Relaxed structures from a DFT study of these cases:
- an O vacancy with added S near the interface of amorphous HfO2 on amorphous In2O3
- an O vacancy near the interface of amorphous HfO2 on amorphous In2O3

They can include metastable forms and reference structures, such as a clean host or a free molecule. Learned potentials proposed many of the starting structures, and made any amorphous part.

A periodic cell (Hf40In52O157S), relaxed in r2SCAN:
250
Lattice="11 0 0 0 11 0 0 0 26.2338" pbc="T T T"
O 10.903 9.492 0.007
Hf 5.471 5.563 0.22
Hf 7.72 8.147 0.225
O 9.523 7.188 0.317
O 5.826 9.515 0.254
O 1.052 0.852 0.532
O 10.884 4.584 0.49
O 3.777 6.516 0.48
In 9.807 0.21 0.645
O 7.71 0.863 0.741
In 1.729 5.708 0.73
O 2.666 3.707 0.955
O 2.791 9.757 1.101
In 0.731 2.87 1.332
In 5.684 0.392 1.371
In 4.263 8.328 1.399
O 3.752 1.338 1.573
O 6.373 7.25 1.556
O 8.665 9.376 1.668
O 9.885 1.973 1.877
In 10.753 8.391 1.906
In 7.913 2.883 1.983
O 5.505 4.691 2.008
O 1.581 7.385 2.1
In 2.11 0.206 2.449
O 6.069 2.088 2.594
In 4.167 3.149 2.663
O 1.05 4.885 2.876
O 8.165 4.745 3.059
O 0.197 10.243 3.08
O 1.341 2.024 3.243
O 5.567 10.248 3.22
In 7.46 9.338 3.327
In 6.324 6.087 3.367
O 4.286 7.546 3.413
In 10.121 5.355 3.474
O 10.124 7.451 3.7
In 2.337 6.54 3.836
In 10.262 1.487 3.929
O 8.225 2.061 4.025
O 3.481 4.628 4.137
O 7.239 7.641 4.368
O 2.67 10.665 4.5
In 6.285 1.083 4.552
O 4.303 2.147 4.621
In 1.583 3.651 4.621
O 10.427 3.502 4.701
In 4.211 9.165 4.817
O 7.849 10.568 4.92
In 0.816 9.7 5.082
In 8.163 3.794 5.234
O 6.338 5.199 5.315
O 2.244 8.125 5.304
In 9.025 7.56 5.539
O 9.254 5.536 5.606
O 1.358 5.618 5.625
O 10.665 0.515 5.702
In 4.728 3.913 5.805
O 6.666 2.603 6.119
O 5.067 10.862 6.098
In 3.203 0.99 6.163
O 1.767 2.563 6.398
O 10.381 8.94 6.459
O 4.62 8.143 6.639
In 8.931 10.553 6.662
In 10.798 4.928 6.91
In 6.065 6.605 7.005
In 2.661 6.801 7.042
O 7.698 8.002 7.048
O 4.283 5.428 7.274
O 4.208 2.573 7.391
In 0.324 1.583 7.571
O 9.799 3.176 7.564
O 1.893 10.888 7.621
In 6.068 1.658 7.844
In 5.589 9.673 7.863
O 7.368 10.963 8.024
O 1.605 4.943 8.21
O 9.999 6.347 8.287
O 10.049 0.142 8.395
O 7.266 5.372 8.535
In 0.328 9.348 8.549
O 1.596 7.706 8.556
In 2.897 3.463 8.739
O 4.721 0.387 8.943
In 8.221 7.316 9.022
O 6.133 8.078 9.029
In 8.733 3.721 9.31
O 1.44 2.056 9.427
O 6.816 2.692 9.479
In 0.61 6.066 9.626
In 2.695 0.092 9.748
O 9.489 8.909 9.657
In 5.914 4.667 9.958
In 8.582 10.971 10.002
O 4.277 3.409 10.32
O 10.286 4.553 10.4
O 0.981 10.046 10.472
S 4.331 6.47 10.626
O 3.664 9.325 10.553
O 9.252 1.96 10.668
O 6.627 10.527 10.834
In 5.393 1.403 10.865
In 5.618 8.655 11.001
In 0.262 2.731 11.116
O 7.765 7.502 11.192
O 0.594 7.138 11.397
O 3.458 1.022 11.507
O 1.641 4.453 11.475
O 7.405 4.537 11.491
In 9.748 8.345 11.703
In 2.059 8.69 11.694
In 3.552 4.797 12.116
O 8.945 10.29 12.097
O 6.626 1.544 12.521
In 8.244 2.84 12.48
In 0.151 5.435 12.714
O 0.793 1.461 12.798
In 7.589 6.173 12.766
O 10.194 3.644 12.975
O 5.854 8.816 13.137
In 7.041 10.567 13.091
In 2.889 2.016 13.208
O 4.52 3.356 13.233
O 9.525 6.826 13.267
O 0.252 9.003 13.256
O 3.107 8.669 13.527
In 10.337 10.87 13.506
O 9.184 1.563 14.027
O 3.938 5.824 14.071
O 1.69 3.692 14.188
O 7.28 3.663 14.338
O 6.421 6.232 14.45
O 3.618 0.738 14.627
Hf 0.108 2.543 14.641
O 0.768 6.219 14.571
Hf 4.667 7.852 14.624
In 2.217 10.138 14.742
O 8.961 9.245 14.829
Hf 5.381 4.235 14.855
Hf 10.489 7.833 14.987
O 6.919 0.306 15.129
O 0.538 0.408 15.177
Hf 2.394 5.383 15.484
Hf 7.929 2.188 15.637
O 9.722 3.578 15.711
O 1.146 8.63 15.755
O 6.181 8.39 15.868
O 3.601 3.779 15.96
O 3.832 9.593 16.098
Hf 4.917 0.476 16.201
O 9.224 6.454 16.152
O 3.38 7.04 16.222
O 5.896 2.527 16.264
Hf 7.201 6.851 16.475
Hf 8.185 10.072 16.537
O 9.156 0.863 16.597
O 0.928 2.346 16.604
O 5.788 5.313 16.665
O 10.181 9.642 17.182
Hf 9.403 4.686 17.3
O 1.716 4.984 17.343
Hf 0.119 0.606 17.424
Hf 2.398 8.434 17.356
O 8.046 3.193 17.521
O 6.271 10.62 17.458
O 3.704 1.105 17.632
Hf 2.573 3.023 17.644
O 7.964 8.325 17.729
O 1.652 10.311 17.863
Hf 6.258 3.954 18.012
O 0.712 7.42 18.131
O 7.674 5.606 18.249
O 4.419 3.398 18.548
O 10.615 4.393 18.796
Hf 10.064 8.572 18.895
O 8.423 10.368 18.882
O 1.523 1.565 18.971
O 10.109 1.48 19.054
Hf 6.573 9.624 19.139
O 3.255 8.94 19.203
Hf 1.228 5.763 19.348
Hf 2.958 0.065 19.369
O 5.876 7.763 19.373
O 2.139 3.816 19.614
O 3.173 6.193 19.559
O 9.08 7.15 19.921
O 4.996 10.702 19.893
Hf 0.258 2.857 20.117
O 6.163 4.426 20.082
Hf 7.181 6.356 20.228
O 10.543 9.883 20.306
Hf 8.949 0.56 20.439
Hf 4.111 3.605 20.511
Hf 4.047 7.574 20.543
O 7.224 1.755 20.604
O 0.518 7.411 20.622
O 3.679 1.649 20.802
O 7.161 10.182 21.099
O 0.321 4.879 21.166
O 1.987 10.658 21.22
O 9.603 2.454 21.347
O 8.464 5.089 21.309
Hf 5.647 0.728 21.542
O 5.516 6.598 21.549
Hf 7.483 3.441 21.834
Hf 9.93 6.496 21.84
Hf 0.896 9.035 21.779
O 3.232 4.689 21.944
O 1.104 2.41 21.983
O 7.834 7.559 22.001
O 5.401 2.812 22.146
O 2.816 7.965 22.09
O 9.329 0.088 22.393
O 10.04 8.488 22.661
O 4.284 10.864 22.724
Hf 2.514 1.022 22.795
Hf 8.062 9.521 22.891
Hf 1.351 4.41 22.995
O 6.506 4.733 23.207
O 0.657 6.415 23.197
Hf 10.263 1.736 23.284
Hf 6.567 6.751 23.406
O 6.804 0.28 23.527
O 8.258 2.742 23.518
Hf 4.472 4.364 23.584
O 6.185 8.78 23.671
O 0.849 0.522 23.803
O 3.018 2.79 23.776
O 9.207 6.247 23.904
O 1.185 8.962 23.866
O 10.812 3.601 24.026
O 4.651 6.378 24.089
Hf 2.65 7.25 24.088
O 2.548 5.182 24.442
Hf 5.053 10.271 24.549
Hf 10.477 7.832 24.711
O 3.169 0.43 24.843
O 8.595 8.992 24.812
O 9.387 1.072 25.022
O 3.529 8.897 24.951
Hf 7.452 1.721 25.088
In 9.399 4.676 25.279
O 6.966 6.515 25.436
O 4.973 3.87 25.492
Hf 1.788 10.129 25.53
O 5.489 1.135 25.556
O 1.234 7.243 25.622
In 3.546 2.26 25.848
O 7.862 3.538 26.15

A periodic cell (Hf40In52O157S, charge +4), relaxed in r2SCAN:
250
Lattice="11 0 0 0 11 0 0 0 26.2338" pbc="T T T"
O 10.907 9.48 0.019
Hf 5.389 5.46 0.122
Hf 7.747 8.195 0.224
O 9.531 7.169 0.28
O 5.843 9.485 0.259
O 1.107 0.835 0.534
O 10.967 4.569 0.457
In 9.832 0.201 0.618
O 3.809 6.499 0.602
In 1.752 5.716 0.678
O 7.727 0.856 0.755
O 2.742 3.692 0.969
O 2.811 9.69 1.118
In 0.791 2.871 1.346
In 5.722 0.359 1.383
In 4.346 8.324 1.444
O 3.802 1.302 1.603
O 8.687 9.364 1.713
O 6.562 7.471 1.832
O 9.944 1.943 1.869
O 5.595 4.63 1.914
In 10.697 8.362 1.918
In 7.971 2.786 1.964
O 1.465 7.299 2.129
In 2.138 0.165 2.427
O 6.124 2.043 2.66
In 4.239 3.116 2.673
O 8.423 4.685 2.77
O 1.121 4.783 2.901
O 0.198 10.23 3.093
In 6.73 5.819 3.17
O 1.386 1.964 3.26
In 7.361 9.063 3.302
O 5.563 10.193 3.259
O 4.21 7.58 3.441
In 10.223 5.289 3.546
O 10.044 7.412 3.745
In 2.385 6.478 3.792
In 10.337 1.403 3.887
O 8.298 1.963 4.095
O 3.58 4.522 4.206
In 6.356 0.943 4.543
O 7.204 7.388 4.524
O 2.627 10.633 4.528
In 1.679 3.572 4.626
O 4.341 1.996 4.678
O 10.521 3.416 4.794
In 4.148 9.173 4.806
O 7.809 10.321 4.924
In 0.778 9.614 5.045
O 6.468 4.816 5.095
O 2.209 8.081 5.326
In 8.344 3.494 5.529
O 9.227 5.422 5.615
O 1.378 5.565 5.582
In 9.111 7.463 5.64
O 10.649 0.45 5.711
In 4.854 3.674 5.843
In 3.18 0.91 6.164
In 6.123 6.578 6.188
O 5.062 10.76 6.248
O 6.704 2.345 6.252
O 1.807 2.548 6.478
O 10.377 8.892 6.512
O 4.625 8.009 6.565
In 8.936 10.495 6.629
In 10.844 4.789 6.88
In 2.603 6.739 6.983
O 7.557 7.838 7.119
O 4.489 5.399 7.173
O 9.642 3.05 7.439
In 0.275 1.515 7.515
O 4.239 2.405 7.575
O 1.841 10.875 7.625
In 5.974 1.215 7.827
In 5.697 9.249 7.889
O 1.67 4.962 8.142
O 10.204 6.417 8.076
O 7.372 10.554 8.055
O 10.054 0.038 8.441
O 7.398 5.107 8.446
O 1.725 7.671 8.619
In 0.337 9.226 8.583
In 2.878 3.446 8.733
In 8.38 7.021 8.863
In 5.487 5.509 9.09
O 4.668 10.825 9.088
In 8.535 3.446 9.27
O 5.928 7.578 9.287
O 1.398 2.086 9.39
O 6.952 1.887 9.538
In 2.63 0.271 9.605
In 0.648 6.012 9.624
O 9.479 8.692 9.71
O 10.279 4.415 10.037
In 8.518 10.88 9.96
O 4.19 4.374 10.102
O 1.358 9.888 10.446
O 9.328 1.886 10.73
In 5.547 0.916 10.871
O 6.611 10.03 10.925
In 0.242 2.875 11.041
O 8.151 6.705 11.022
O 3.553 1.324 11.228
O 7.435 4.206 11.155
In 5.497 8.283 11.208
O 3.671 7.255 11.279
O 0.522 7.081 11.416
O 1.704 4.588 11.464
S 7.182 5.658 11.748
In 9.725 8.223 11.785
In 2.023 8.526 11.854
In 3.669 5.271 11.981
O 9.031 10.243 11.971
In 8.198 2.594 12.414
O 6.682 1.2 12.545
O 0.84 1.738 12.751
In 0.404 5.524 12.917
In 2.97 2.28 13.04
O 9.97 3.987 13.026
O 4.504 3.692 13.101
O 5.934 8.571 13.198
In 7.21 10.261 13.225
O 0.279 9.073 13.252
O 3.222 9.07 13.448
In 10.373 10.955 13.409
O 9.635 6.938 13.456
O 9.258 1.639 14.005
In 8.527 5.306 14.137
O 3.978 6.062 14.12
O 7.253 3.52 14.201
O 1.565 3.973 14.182
O 3.649 1.017 14.533
Hf 0.092 2.682 14.633
O 8.859 9.471 14.593
Hf 4.56 8.092 14.738
In 2.272 10.426 14.735
O 6.632 5.977 14.77
O 0.78 6.431 14.791
Hf 5.348 4.301 14.894
O 6.903 0.331 15.14
O 0.529 0.569 15.104
Hf 10.515 8.107 15.106
O 9.599 3.737 15.633
Hf 2.433 5.522 15.57
Hf 7.913 2.127 15.658
O 1.271 8.863 15.683
O 6.238 8.456 15.821
O 3.552 3.825 15.893
O 3.904 9.743 15.987
O 9.025 6.387 16.144
Hf 4.907 0.593 16.184
O 5.888 2.587 16.222
O 3.381 7.194 16.315
Hf 8.079 10.016 16.486
O 9.161 0.793 16.565
O 0.827 2.496 16.586
Hf 6.997 6.818 16.644
O 5.589 5.29 16.863
O 10.017 9.233 16.857
Hf 0.107 0.772 17.412
Hf 9.322 4.703 17.404
O 1.778 5.053 17.392
Hf 2.259 8.504 17.415
O 8.027 3.159 17.507
O 6.256 10.711 17.466
O 3.612 1.117 17.572
Hf 2.554 3.098 17.665
O 7.834 8.333 17.784
O 1.474 10.366 17.897
Hf 6.226 3.913 18.095
O 0.664 7.453 18.112
O 7.641 5.552 18.326
O 4.39 3.326 18.561
O 10.625 4.437 18.801
Hf 9.928 8.589 18.849
O 8.498 10.35 18.775
O 1.498 1.659 18.913
O 10.087 1.536 19.024
Hf 6.571 9.643 19.122
O 3.189 9.015 19.183
Hf 2.924 0.114 19.391
Hf 1.224 5.808 19.404
O 5.84 7.78 19.352
O 2.132 3.864 19.634
O 3.155 6.264 19.584
O 9.041 7.17 19.905
O 4.966 10.683 19.897
O 6.077 4.447 20.123
Hf 0.239 2.899 20.153
Hf 7.118 6.382 20.307
O 10.489 9.874 20.265
Hf 8.943 0.558 20.414
Hf 4.07 3.599 20.532
Hf 4.035 7.649 20.549
O 7.194 1.753 20.554
O 0.495 7.394 20.647
O 3.641 1.64 20.794
O 7.203 10.179 21.033
O 0.302 4.876 21.19
O 1.926 10.691 21.189
O 9.577 2.443 21.325
O 8.443 5.077 21.275
Hf 5.634 0.717 21.546
O 5.479 6.681 21.603
Hf 7.463 3.425 21.816
Hf 0.848 9.056 21.758
Hf 9.893 6.487 21.856
O 1.083 2.418 21.988
O 3.2 4.694 21.958
O 7.82 7.535 22.005
O 5.369 2.789 22.145
O 2.773 7.982 22.077
O 9.319 0.083 22.36
O 10.014 8.483 22.652
O 4.254 10.839 22.704
Hf 2.483 1.008 22.812
Hf 8.056 9.52 22.883
Hf 1.313 4.395 23.039
O 6.487 4.731 23.178
Hf 10.235 1.725 23.282
O 0.566 6.386 23.262
O 6.77 0.258 23.466
O 8.211 2.688 23.476
Hf 6.61 6.726 23.481
Hf 4.451 4.333 23.557
O 6.208 8.752 23.692
O 0.82 0.52 23.798
O 2.974 2.779 23.788
O 1.175 8.965 23.839
O 9.082 6.258 23.912
O 10.75 3.6 24.023
Hf 2.652 7.26 24.059
O 4.678 6.315 24.18
O 2.531 5.193 24.463
Hf 5.049 10.253 24.526
Hf 10.48 7.835 24.702
O 3.158 0.387 24.838
O 8.617 9.027 24.81
O 3.55 8.863 24.933
O 9.359 1.048 25.005
Hf 7.439 1.724 25.08
In 9.406 4.714 25.334
O 4.975 3.765 25.434
O 5.498 1.077 25.56
O 6.904 6.538 25.572
O 1.285 7.314 25.618
Hf 1.804 10.06 25.552
In 3.526 2.194 25.859
O 7.879 3.504 26.119

A periodic cell (Hf40In52O157S, charge +2), relaxed in r2SCAN:
250
Lattice="11 0 0 0 11 0 0 0 26.2338" pbc="T T T"
O 10.93 9.509 0.025
Hf 5.379 5.518 0.133
Hf 7.75 8.233 0.219
O 5.875 9.515 0.24
O 9.544 7.196 0.281
O 10.998 4.608 0.43
O 1.123 0.877 0.536
In 9.848 0.23 0.629
O 3.818 6.578 0.637
In 1.756 5.777 0.744
O 7.743 0.896 0.76
O 2.751 3.747 0.98
O 2.844 9.727 1.121
In 5.736 0.404 1.369
In 0.798 2.921 1.356
In 4.398 8.393 1.523
O 3.809 1.348 1.587
O 8.706 9.399 1.692
O 9.949 1.992 1.856
O 5.605 4.701 1.931
O 6.585 7.519 1.859
In 10.688 8.395 1.945
In 7.978 2.861 1.97
O 1.471 7.362 2.188
In 2.152 0.207 2.426
O 6.121 2.102 2.635
In 4.226 3.187 2.652
O 8.426 4.782 2.734
O 1.097 4.83 2.891
O 0.21 10.259 3.068
In 6.728 5.884 3.227
O 5.58 10.198 3.173
O 1.392 2.011 3.263
In 7.396 9.087 3.305
O 4.241 7.635 3.505
In 10.213 5.339 3.588
In 2.406 6.536 3.845
O 10.004 7.464 3.785
In 10.326 1.462 3.876
O 8.297 2.072 4.071
O 3.559 4.63 4.186
In 6.345 0.991 4.488
O 2.632 10.645 4.496
O 4.26 2.121 4.595
In 1.68 3.634 4.63
O 7.192 7.466 4.6
O 10.537 3.447 4.798
O 7.895 10.441 4.789
In 4.2 9.22 4.89
In 0.802 9.634 5.023
O 6.479 4.893 5.133
O 2.253 8.118 5.385
In 8.34 3.522 5.588
O 9.239 5.432 5.627
O 1.354 5.611 5.603
O 10.681 0.482 5.662
In 9.104 7.462 5.744
In 4.86 3.728 5.806
O 5.064 10.904 6.02
In 3.172 0.963 6.1
O 6.682 2.376 6.205
In 6.113 6.645 6.285
O 1.804 2.603 6.506
O 10.415 8.914 6.48
In 8.964 10.512 6.541
O 4.678 8.13 6.687
In 10.814 4.828 6.938
In 2.624 6.759 7.035
O 4.463 5.414 7.144
O 7.627 7.71 7.266
O 9.636 3.047 7.439
In 0.244 1.527 7.499
O 4.271 2.417 7.494
O 1.81 10.903 7.569
In 5.962 1.117 7.694
O 7.349 10.467 7.823
O 10.18 6.461 8.139
O 1.612 4.982 8.154
In 5.776 9.134 8.236
O 10.021 0.061 8.368
O 7.444 4.931 8.449
In 2.785 3.381 8.57
In 0.331 9.208 8.563
O 1.75 7.672 8.672
O 4.564 10.857 8.894
In 5.511 5.245 9.077
In 8.357 6.905 9.095
O 5.846 7.29 9.25
In 8.483 3.286 9.319
O 7.057 1.545 9.439
O 1.331 2.085 9.399
In 2.567 0.268 9.559
In 0.633 6.002 9.68
O 9.578 8.774 9.677
In 8.495 10.75 9.862
O 4.051 4.211 9.991
O 10.154 4.444 10.039
O 6.531 9.76 10.361
O 1.375 9.862 10.464
In 5.535 0.63 10.734
O 9.353 1.801 10.771
In 0.171 2.953 11.078
O 6.916 3.484 11.058
O 3.577 1.119 11.211
O 7.972 7.254 11.161
In 5.93 7.919 11.265
O 0.549 7.108 11.443
O 3.853 7.161 11.393
O 1.654 4.616 11.456
S 6.551 4.998 11.613
In 2.172 8.438 11.748
In 9.714 8.246 11.792
In 3.721 5.134 11.897
O 8.905 10.248 12.025
In 8.028 2.25 12.394
O 6.539 0.817 12.494
O 0.862 1.729 12.717
O 9.979 3.954 12.925
In 2.998 2.07 12.975
In 0.416 5.536 12.977
In 10.482 0.026 13.206
O 4.337 3.583 13.172
O 5.857 8.607 13.211
O 0.176 9.085 13.295
In 8.321 5.287 13.407
O 9.662 6.859 13.472
O 3.114 9.001 13.493
In 7.251 10.109 13.456
O 9.257 1.581 13.978
O 7.198 3.383 14.078
O 4.101 6.006 14.228
O 1.486 4.004 14.251
O 3.625 0.934 14.566
Hf 0.075 2.667 14.65
O 6.891 5.865 14.746
Hf 5.357 4.298 14.842
O 0.891 6.518 14.757
Hf 4.489 8.059 14.751
O 8.742 9.269 14.794
In 2.206 10.364 14.772
O 0.502 0.554 15.063
Hf 10.481 8.051 15.147
O 6.926 0.369 15.203
O 9.604 3.699 15.631
Hf 2.451 5.498 15.576
Hf 7.932 2.218 15.657
O 6.135 8.359 15.84
O 1.209 8.85 15.772
O 3.57 3.807 15.921
O 3.858 9.734 16.04
Hf 4.898 0.587 16.191
O 5.902 2.626 16.227
O 9.268 6.553 16.311
O 3.337 7.188 16.34
Hf 7.141 6.836 16.535
O 9.162 0.893 16.59
O 0.844 2.44 16.591
Hf 8.12 10.126 16.583
O 5.637 5.364 16.761
O 10.112 9.514 16.995
Hf 9.382 4.757 17.34
Hf 0.099 0.705 17.413
O 1.749 5.045 17.39
Hf 2.285 8.514 17.445
O 8.023 3.238 17.5
O 6.217 10.674 17.475
O 3.659 1.156 17.605
Hf 2.554 3.089 17.658
O 7.874 8.384 17.777
O 1.578 10.399 17.904
Hf 6.222 3.996 18.033
O 0.668 7.485 18.165
O 7.649 5.614 18.279
O 4.389 3.406 18.552
O 10.616 4.441 18.805
Hf 9.937 8.605 18.845
O 8.441 10.412 18.824
O 1.51 1.656 18.936
O 10.109 1.512 19.042
O 3.212 9.014 19.245
Hf 6.552 9.66 19.15
Hf 2.94 0.132 19.402
Hf 1.217 5.812 19.41
O 5.85 7.806 19.412
O 2.128 3.871 19.64
O 3.159 6.253 19.591
O 9.07 7.162 19.916
O 4.978 10.739 19.904
Hf 0.248 2.902 20.14
O 6.11 4.473 20.1
Hf 7.147 6.391 20.275
O 10.495 9.871 20.267
Hf 8.939 0.592 20.435
Hf 4.082 3.638 20.52
O 7.204 1.778 20.583
Hf 4.043 7.624 20.576
O 0.528 7.396 20.693
O 3.65 1.68 20.809
O 7.185 10.207 21.069
O 0.305 4.895 21.2
O 1.937 10.711 21.208
O 9.585 2.471 21.328
O 8.442 5.108 21.31
Hf 5.638 0.752 21.556
O 5.503 6.647 21.622
Hf 7.467 3.455 21.828
Hf 0.863 9.072 21.768
Hf 9.902 6.514 21.866
O 1.085 2.438 21.997
O 3.207 4.717 21.961
O 7.829 7.575 21.999
O 5.379 2.833 22.146
O 2.795 7.988 22.107
O 9.336 0.101 22.371
O 10.03 8.508 22.665
O 4.267 10.866 22.713
Hf 2.492 1.034 22.817
Hf 8.063 9.541 22.888
Hf 1.319 4.422 23.042
O 6.508 4.735 23.23
Hf 10.249 1.752 23.284
O 0.556 6.399 23.298
O 6.786 0.28 23.487
O 8.226 2.699 23.475
Hf 6.641 6.737 23.474
Hf 4.46 4.366 23.564
O 6.225 8.766 23.704
O 0.833 0.545 23.807
O 2.983 2.808 23.796
O 9.063 6.294 23.916
O 1.189 8.985 23.851
O 10.752 3.628 24.023
Hf 2.67 7.284 24.086
O 4.698 6.345 24.199
O 2.551 5.22 24.456
Hf 5.068 10.276 24.534
Hf 10.495 7.868 24.718
O 3.172 0.416 24.843
O 8.639 9.062 24.818
O 3.565 8.897 24.93
O 9.38 1.075 25.013
Hf 7.46 1.749 25.088
In 9.417 4.757 25.34
O 4.965 3.813 25.455
O 5.509 1.117 25.556
O 6.91 6.571 25.588
O 1.303 7.345 25.644
Hf 1.826 10.084 25.564
In 3.528 2.231 25.861
O 7.897 3.536 26.115

A periodic cell (Hf40In52O157S, charge +3, net moment 1 μB), relaxed in r2SCAN:
250
Lattice="11 0 0 0 11 0 0 0 26.2338" pbc="T T T"
O 10.911 9.494 0.01
Hf 5.376 5.462 0.098
O 9.537 7.205 0.314
Hf 7.76 8.212 0.257
O 5.831 9.51 0.257
O 10.946 4.55 0.397
O 1.088 0.868 0.528
O 3.79 6.508 0.546
In 9.821 0.21 0.643
In 1.728 5.694 0.676
O 7.712 0.87 0.756
O 2.715 3.699 0.975
O 2.783 9.719 1.107
In 5.707 0.382 1.393
In 0.745 2.889 1.374
In 4.315 8.341 1.377
O 3.781 1.322 1.601
O 8.713 9.416 1.727
O 9.905 1.947 1.903
O 5.566 4.688 1.91
O 6.59 7.561 1.867
In 10.725 8.384 1.921
In 7.941 2.833 1.963
O 1.481 7.289 2.105
In 2.121 0.198 2.425
O 6.088 2.086 2.638
In 4.212 3.162 2.664
O 8.367 4.731 2.81
O 1.03 4.761 2.85
O 0.234 10.222 3.079
In 6.676 5.92 3.175
O 1.326 1.966 3.282
O 5.586 10.252 3.29
O 4.215 7.604 3.362
In 7.412 9.15 3.355
In 10.183 5.345 3.556
In 2.39 6.506 3.776
O 10.14 7.466 3.784
In 10.26 1.439 3.943
O 8.232 2.05 4.083
O 3.474 4.605 4.162
O 7.344 7.449 4.54
O 2.67 10.658 4.532
In 6.32 1.031 4.569
In 1.605 3.604 4.604
O 4.282 2.124 4.655
In 4.19 9.186 4.745
O 10.449 3.451 4.83
O 7.849 10.46 4.926
O 6.352 4.947 5.037
In 0.828 9.65 5.03
O 2.282 8.082 5.323
In 8.212 3.622 5.454
O 1.218 5.607 5.532
O 9.165 5.481 5.59
O 10.62 0.439 5.716
In 9.252 7.51 5.708
In 4.751 3.837 5.828
In 3.177 0.992 6.154
O 6.607 2.525 6.223
In 6.32 6.709 6.246
O 5.103 10.967 6.253
O 1.739 2.564 6.43
O 4.865 8.171 6.449
O 10.564 8.908 6.541
In 8.913 10.39 6.7
In 10.726 4.775 6.866
In 2.438 6.694 6.952
O 4.237 5.524 7.12
O 7.823 8.314 7.114
In 0.254 1.539 7.496
O 4.151 2.549 7.549
O 9.559 3.069 7.47
O 1.889 10.932 7.66
In 5.938 1.449 7.85
In 5.748 9.493 7.798
O 7.11 5.625 7.879
O 1.48 4.924 8.139
O 10.006 6.37 8.125
O 7.39 10.853 8.134
O 10.103 0.069 8.44
O 1.67 7.62 8.627
In 0.463 9.314 8.576
In 2.822 3.537 8.784
In 8.246 7.226 8.94
In 5.328 5.748 8.957
O 4.712 0.013 9.097
O 5.919 7.798 9.117
In 8.548 3.424 9.295
O 1.363 2.128 9.413
O 6.748 2.317 9.544
In 0.501 6.025 9.62
In 2.678 0.369 9.652
O 9.616 8.787 9.655
In 8.613 10.883 9.982
O 4.145 4.544 10.061
O 10.139 4.463 10.195
O 7.146 4.965 10.298
O 1.502 9.88 10.465
O 9.251 1.895 10.725
In 5.604 1.11 10.898
O 6.663 10.244 10.961
In 0.231 2.864 11.112
In 5.738 8.386 11.103
O 3.596 1.483 11.239
O 3.897 7.305 11.195
O 7.803 7.461 11.182
O 0.569 7.067 11.437
O 1.639 4.589 11.466
In 9.812 8.301 11.708
S 6.828 4.616 11.785
In 2.168 8.458 11.831
In 3.58 5.322 11.972
O 9.11 10.3 11.986
O 6.711 1.327 12.608
In 8.303 2.672 12.574
O 0.924 1.562 12.742
O 10.191 3.675 12.935
In 0.197 5.474 12.915
In 3.003 2.283 13.111
O 4.516 3.76 13.14
In 7.494 6.81 13.208
O 6.111 8.517 13.188
O 0.339 9.011 13.249
In 7.289 10.386 13.214
O 9.535 6.923 13.361
O 3.355 9.077 13.431
In 10.518 10.924 13.364
O 3.599 6.227 13.93
O 9.287 1.508 14.052
O 1.64 3.85 14.167
O 7.275 3.51 14.375
O 3.699 0.963 14.566
Hf 0.15 2.576 14.633
O 8.839 9.341 14.578
O 6.205 6.135 14.654
Hf 4.581 7.983 14.749
In 2.314 10.341 14.741
O 0.635 6.273 14.813
Hf 5.44 4.143 14.962
O 0.572 0.467 15.142
Hf 10.492 8.016 15.107
O 6.934 0.277 15.159
Hf 2.398 5.455 15.486
Hf 7.997 2.088 15.715
O 9.727 3.521 15.714
O 1.302 8.731 15.661
O 6.333 8.433 15.795
O 3.6 3.809 15.889
O 3.915 9.644 16.03
O 8.989 6.401 16.149
Hf 4.95 0.527 16.213
O 5.933 2.471 16.328
O 3.469 7.078 16.311
Hf 8.088 9.927 16.478
O 9.204 0.68 16.602
O 0.965 2.397 16.577
Hf 7.067 6.778 16.65
O 5.766 5.155 16.811
O 10.005 9.09 16.853
Hf 9.377 4.679 17.295
Hf 0.162 0.734 17.415
O 1.803 5.012 17.365
Hf 2.333 8.441 17.386
O 6.288 10.645 17.487
O 3.658 1.067 17.602
O 8.106 3.114 17.552
Hf 2.602 3.072 17.663
O 7.792 8.276 17.833
O 1.499 10.297 17.88
Hf 6.323 3.839 18.15
O 0.72 7.412 18.103
O 7.677 5.513 18.353
O 4.436 3.327 18.561
O 10.641 4.417 18.753
O 8.537 10.275 18.801
O 1.526 1.611 18.933
Hf 9.99 8.545 18.875
O 10.112 1.5 19.024
Hf 6.599 9.597 19.145
O 3.208 8.965 19.189
Hf 2.946 0.069 19.387
Hf 1.241 5.772 19.369
O 5.836 7.752 19.397
O 2.149 3.829 19.621
O 3.177 6.216 19.584
O 9.062 7.155 19.927
O 4.981 10.648 19.906
Hf 0.245 2.879 20.128
O 6.112 4.419 20.157
Hf 7.141 6.355 20.304
O 10.534 9.863 20.274
Hf 8.962 0.533 20.407
O 7.205 1.745 20.538
Hf 4.087 3.579 20.524
O 0.502 7.39 20.62
Hf 4.043 7.6 20.564
O 3.667 1.618 20.788
O 7.215 10.179 21.047
O 0.314 4.864 21.163
O 1.959 10.659 21.202
O 9.585 2.429 21.319
O 8.458 5.067 21.309
Hf 5.646 0.702 21.538
O 5.494 6.631 21.62
Hf 7.477 3.411 21.824
Hf 0.869 9.032 21.763
O 3.214 4.678 21.944
Hf 9.911 6.478 21.854
O 1.093 2.396 21.967
O 7.824 7.533 22.009
O 2.782 7.952 22.095
O 5.384 2.777 22.152
O 9.331 0.069 22.358
O 10.025 8.473 22.656
O 4.27 10.837 22.707
Hf 2.497 1.002 22.798
Hf 8.063 9.508 22.89
Hf 1.328 4.386 23.011
O 6.511 4.712 23.215
O 0.573 6.374 23.242
Hf 10.245 1.707 23.277
O 6.785 0.253 23.478
O 8.233 2.683 23.487
Hf 4.462 4.325 23.546
Hf 6.623 6.719 23.486
O 6.206 8.748 23.687
O 0.834 0.507 23.797
O 2.974 2.777 23.774
O 1.18 8.951 23.849
O 9.084 6.26 23.926
O 10.759 3.588 23.983
Hf 2.655 7.25 24.082
O 4.689 6.305 24.179
O 2.539 5.183 24.442
Hf 5.054 10.255 24.531
Hf 10.476 7.833 24.714
O 3.165 0.396 24.829
O 8.616 9.026 24.816
O 9.369 1.045 25.014
O 3.547 8.866 24.951
Hf 7.438 1.708 25.083
In 9.393 4.663 25.277
O 4.953 3.76 25.432
Hf 1.789 10.09 25.536
O 5.492 1.083 25.558
O 6.896 6.566 25.595
O 1.262 7.279 25.615
In 3.5 2.202 25.858
O 7.856 3.508 26.112
